[RPBE on r2SCAN geometries] elemental tantalum (Im-3m), dissolved Ga (remark: the same calculation in r2SCAN missed its lab check on differences between solutes): equilibrium Ea for diffusion via vacancies, from the ground-state site = 3.40 eV
[RPBE on r2SCAN geometries] wolfram (Pm-3n), dissolved Cr (remark: the same calculation in r2SCAN missed its lab check on differences between solutes): equilibrium Ea for diffusion via vacancies, from the ground-state site = 6.10 eV